α-cristobalite SiO<sub>2</sub>(101) surface with 4.9 single silanol groups per nm², loss peak (mostly the O-H stretch of weakly hydrogen-bonded OH bonded to Si) in the infrared difference spectrum (after less before, reacting groups only, field normal to the surface, 20 cm-1 line width) of the step O-Ru(C5H5)* + H2O + H2O → O-Ru(OH)* + CpH + H2O (earlier: RuCp2 binds at O-H and loses Cp as CpH), supercell cross-section 1.6 nm² | r2SCAN+rVV10 (remark: not checked against measurements; the product may have lower forms) | IR intensity loss per cell (equivalent single line of the same peak height): 11 km/mol